Calculated properties

beta-Si₃N₄, (Vac_N–Vac_Si) defect complex, N sublattice position coordinated by 3 Si atoms, mean separation 1.74 Å, total spin magnetization 1 μB (charge state 0), 0 μB (charge state -1), metastable state of the 0 defect by HSE06 + one-dimensional multiphonon theory (remark: from an extrapolated curve; near or past the s-wave limit, so it only shows fast capture; such values missed their lab check badly, and real capture can be far faster) => direct MPE hole capture cross section at room temperature (initial charge -1) 3e-13 cm², direct MPE hole capture cross section at 150 K (initial charge -1) 5.8e-13 cm², direct MPE hole capture cross section at 450 K (initial charge -1) 2.2e-13 cm², direct multiphonon rate coefficient for hole capture at room temperature into the defect with initial charge q = -1 3.5e-06 cm³/s, thermal activation energy of σ_p near 300 K, hole capture by the defect in charge state -1 -0.02 eV
bare Pt(111), ordered monolayer of the thiol C12H10S (R-SH → RS* + ½ H2, R = biphenyl-4-yl), 5 molecules per nm², 2 per cell by BEEF-vdW on rev-vdW-DF2 geometries (remark: not checked against measurements) => ΔE_rxn per molecule (vs uncoated surface + gas, negative if favourable) -0.84 eV, surface work function prior to functionalisation 5.92 eV
a-Al₂O₃ (7.2 OH/nm²), reaction [C5H7O2]* + Mo(cht)(CO)3 → [C5H7O2]Mo(cht)(CO)2* + CO (Mo(cht)(CO)3 = tricarbonyl(cycloheptatriene)molybdenum) at a full inhibitor layer of acetylacetone (enol) (bound by Hacac + OH* → C5H7O2* + H2O; 3.6 per nm²), less one molecule per cell,, supercell area 1.11 nm², p_gas = 10 Pa by transition-state theory on rev-vdW-DF2//r²SCAN+rVV10 (remark: not checked against measurements; a lower path may exist; from a constrained structure, not a true saddle; one patch of a glass that a learned potential made; the slab has a lower form; the top may be a constrained point on the way into the layer; with estimated vibrations) => log10 of the surface reaction rate constant relative to the adsorbed state, k in s⁻¹, T = 250 °C -15.1
O at an interstitial site in a-In₂O₃, site optimized at q = 0 to a peroxide unit, with In neighbors 2.17, 2.46 and 2.46 Å from one O and 2.12 and 2.22 Å from the other by DD-PBE0 (remark: a learned potential made the glass; not checked against measurements, and a related check on crystals missed; a single hole may be bound too weakly; one site in one model; includes a lasting rearrangement of the glass) => trap depth E_c − E_t (0/−) 0.19 eV, trap depth E_c − E_t (−/2−) 1.07 eV, trap level E_t − E_v (0/−) 2.47 eV, trap level E_t − E_v (−/2−) 1.58 eV
F replacing one Si atom at a depth of 3.1 Å in Ni-terminated δ-Ni₂Si(100), lattice constants ordered b < a < c by r²SCAN+rVV10 on rescaled rev-vdW-DF2 geometries (remark: the same calculation in rev-vdW-DF2 missed its lab check on pure metals; the clean slab may be magnetic) => F_Si defect formation energy with chemical potentials fixed by gas-phase HF minus ½ H₂ for F and the elemental solid for Si 4.25 eV
(H₂)_i in a-GaZnO (Ga:Zn = 1:2), averaged over void-adjacent sites by HSE06 (relaxed in HSE06) + transition-state theory with r²SCAN prefactors (remark: a learned potential made the glass; not checked against measurements) => log10 of the rate per second for H₂ converting to one H on a metal site and a hydroxyl, lowest-barrier path, charge 0, at 100 °C 5.9, log10 of the rate per second for H₂ converting to one H on a metal site and a hydroxyl, lowest-barrier path, charge 0, at 250 °C 7.5, log10 of the rate per second for H₂ converting to one H on a metal site and a hydroxyl, lowest-barrier path, charge 0, at 400 °C 8.3
YAG (Y₃Al₅O₁₂) in Ia3̄d, no. 230, Ru_Y by DD-RSH-CAM => ZPL position for hole capture by a center of charge -1 4.22 eV, d_FC (hole capture, initial charge state -1) 1.62 eV, mean phonon energy ħω for hole capture at q = -1 57 meV, lower-bound Huang-Rhys factor for capture of a hole by the defect with charge -1 28.5, classical NMP hole-capture barrier (initial charge state -1) 1.05 eV, peak photon energy emitted if hole capture by the -1 charge state is radiative 2.61 eV
a-InGaZnO₄ (cooling rate 3 K/ps), Ga atom (with a share of the trapped electrons; neighbours O at 1.86 and 1.87 Å; nearest metal Ga at 2.56 Å; 3.53 Å from the defect) at an O vacancy holding one H (charge -1; as H on metal; the missing O was bonded to 1 Ga and 2 Zn; nearest metals Ga at 1.8 Å, Zn at 2.0 Å, Zn at 2.7 Å, Ga at 3.0 Å and Ga at 3.3 Å) by r²SCAN (remark: such values missed their lab check; a learned potential made the glass; metals trap two of the electrons, and in HSE06 such forms are almost never as stable as charge +1; includes a lasting rearrangement of the glass) => ⁷¹Ga quadrupolar coupling constant C_Q 50.7 MHz, quadrupolar asymmetry 0.43
a-In–Ga–Zn–O with cation ratio In:Ga:Zn = 10:1:1, In atom (bonded to 6 O; 3.31 Å from the defect) at an O vacancy holding one H (charge -1; as H on metal; the missing O was bonded to 4 In; nearest metals In at 1.7 Å, In at 1.9 Å, In at 2.2 Å, In at 3.1 Å and In at 3.7 Å) by r²SCAN (remark: not checked against measurements; a learned potential made the glass; it may ionize in a larger cell; metals trap two of the electrons, and in HSE06 such forms are almost never as stable as charge +1; without the cell's charged background, about 0.2 eV higher per unit of positive charge; with the core hole its sign may differ) => In 1s XPS binding energy shift (initial-state approximation) referenced to the mean of all In sites in the defect-free film -0.26 eV, change in the atom's initial-state In 1s binding energy on introducing the defect -0.16 eV
cassiterite (SnO₂), Y_Sn, charge -1, atom: Sn with 6 O at 2.02 to 2.08 Å, 3.2 Å from the defect by HSE06 ΔSCF on r²SCAN geometries (remark: such values missed their lab check, which had only other elements) => ΔE_B(Sn 3d) relative to the perfect crystal -0.55 eV
C₂H₅* dissociation into C₂H₄* + H* on ScSi(010) (Sc/Si termination, c < a < b setting) by RPBE//rev-vdW-DF2 (remark: not checked against measurements) => reaction energy with each species adsorbed separately 0.42 eV
oxygen atom at a regular site near the amorphous HfO₂/amorphous In₂O₃ interface, 6.5 Å into the amorphous In2O3 from interface 1, total charge +1, reaction: O-H → H on another O, sought towards the channel's middle by HSE06 (remark: one path at one site in one model; the reactants have a lower arrangement; the products have a lower arrangement; not checked against measurements) => energy change of the reaction (products minus reactants) 0.18 eV
amorphous In-Ga-Zn oxide (In:Ga:Zn = 4:1:1), Zn atom (bonded to 4 O and 1 H; to 5 O without the defect; 2.19 Å from the defect) at an O vacancy holding one H (charge +1; as H on metal; the missing O was bonded to 2 In, 1 Ga and 1 Zn; nearest metals Ga at 2.0 Å, Zn at 2.2 Å, In at 2.4 Å, In at 2.6 Å and In at 2.8 Å) by r²SCAN (remark: not checked against measurements; a learned potential made the glass; without the cell's charged background, about 0.2 eV higher per unit of positive charge; with the core hole its sign may differ) => Zn 1s XPS binding energy shift (initial-state approximation) referenced to the mean of all Zn sites in the defect-free film 0.54 eV, change in the atom's initial-state Zn 1s binding energy on introducing the defect 0.47 eV
reaction Hf(N(CH3)2)2(NH)* → Hf(N(CH3)2)2* + NH* on Hf/N-terminated HfN(100) by harmonic transition-state theory on r²SCAN+rVV10//rev-vdW-DF2 (remark: the same calculation in rev-vdW-DF2 missed its lab check on barriers; the program warned about an electronic state) => log10 of the forward rate coefficient in s⁻¹ at 200 °C -9.5, log10 of the forward rate coefficient in s⁻¹ at 300 °C -5.5, log10 of the forward rate coefficient in s⁻¹ at 400 °C -2.7, log10 of the reverse reaction rate per site in s⁻¹ at unit coverages and 300 °C 7.3
alpha-quartz SiO2 in P3221, Ga on Si's site, charge +1, spin 1, about C1 symmetry, nucleus: Ga with 4 O at 1.74 to 1.93 Å, part of the defect, 1.89 Å from the atom with the most spin by PBEsol on HSE06 geometries (remark: HSE06, which gave the structure, may spread the hole too far; the isotropic part lacks core polarization) => Fermi contact term for ⁶⁹Ga -63.9 MHz, axial hyperfine coupling constant b of ⁶⁹Ga (with A∥ = a + 2b) 1.52 MHz
the reaction BHBr2* → BBr2* + H* on Mo(321) by harmonic transition-state theory on optB88-vdW//rev-vdW-DF2 (remark: the same calculation in rev-vdW-DF2 missed its lab check on barriers) => log10 of the forward rate coefficient in s⁻¹ at 200 °C 7.8, log10 of the forward rate coefficient in s⁻¹ at 300 °C 8.8, log10 of the forward rate coefficient in s⁻¹ at 400 °C 9.5, log10 of the reverse reaction rate per site in s⁻¹ at unit coverages and 300 °C 9.2, log10 of the reactive sticking coefficient at 300 °C 0.0
TaN/a-HfO₂/TaN metal–insulator–metal (MIM) stack with (001) electrode faces, interface (2) by GGA-PBEsol (remark: one small model of the interface; the same calculation in HSE06 failed its lab check) => electron Schottky barrier height at the metal/oxide interface 0.62 eV
amorphous In-Ga oxide (In:Ga = 2:1), O atom (bonded to 3 In and 1 Ga; 2.60 Å from the defect) at an O vacancy holding two H (charge +2; as one H on metal and a hydroxyl; the missing O was bonded to 3 In and 1 Ga; nearest metals In at 2.1 Å, Ga at 2.1 Å, In at 2.4 Å, In at 2.6 Å and In at 3.3 Å) by HSE06 on r²SCAN geometries (remark: such values missed their lab check; a learned potential made the glass) => electric quadrupole coupling constant C_Q of the O-17 nucleus -3.25 MHz
Ti(cyclo[CCHCHCHCHCH])(C6H6) adsorbed on Al-terminated γ-TiAl(110) by optB88-vdW//rev-vdW-DF2 (remark: the same calculation in rev-vdW-DF2 missed its lab check) => E_f [reference phases: Ti(s), CH₄(g), H₂(g)] 11.12 eV
the reaction Ru(cymene)(tmm)* → Ru(cyclo[C(CH(CH3)2)CHCHC(CH2)CHCH])(tmm)* + H* on Ru(0001) precovered with 5.0 H per nm², 1.59 nm² cell, cymene: p-cymene, tmm: trimethylenemethane by rev-vdW-DF2 (remark: the search may have missed a lower arrangement of the layer) => C-H bond length in the transition state (breaking bond) 1.44 Å, magnitude of the TS imaginary frequency with the slab atoms held fixed 869 cm^-1, Bader charge on the adsorbate in the transition state (net) -0.13 e, ZPE difference between transition state and initial state -0.13 eV
bare AlN(10-10), surface Al atom (bonded to 4 N, and to Mg of the adsorbate; 0.9 Å below the adsorbate-free surface's top heavy atom) beside intact adsorbed MgCp2, coverage 1.08 per nm² by PBEsol ΔSCF on r²SCAN+rVV10 geometries (remark: its lab check passed, but had no case like this; partly dissociated, with a bond stretched by over 18%; its calibration, in a metal, may not carry over) => Al 2p3/2 BE (vs. E_vac of the adsorbate-free surface, one-point calibration to experiment) 77.39 eV
pristine m-WO₃(001), ordered monolayer of the alcohol C8H18O (R-OH → RO* + H*, R = octyl, H* on a surface anion), 1-molecule cell, 1.84 molecules/nm² by optB88-vdW on rev-vdW-DF2 geometries (remark: this kind of calculation missed its lab check; such changes were mostly too negative; protons moved, so the layer isn't quite the equation's product) => Φ_coated − Φ_uncoated (step in E_vac at zero band bending) -1.15 eV
aqueous complexation reaction [Ni(H₂O)₆]2+ + CH₅N = [Ni(CH₅N)(H₂O)₅]2+ + H₂O, ligand, in any protonation state: methylamine by r²SCAN-D4/SMD//B3LYP-D4 with no outer waters (remark: the same calculation in ωB97M-V/SMD missed its lab check; the method's mean absolute error on like measurements is 8.8 log units) => log K for binding at 25 °C 5.3
Ag in Fm-3m, slip by 1/6[11-2] on (111), under 2% compressive biaxial strain in the plane by PBEsol on r²SCAN geometries (remark: not checked against measurements) => γ_us (normal relaxation only) 106 mJ/m², generalised stacking fault energy at complete slip, with relaxation restricted to the normal direction 20.7 mJ/m²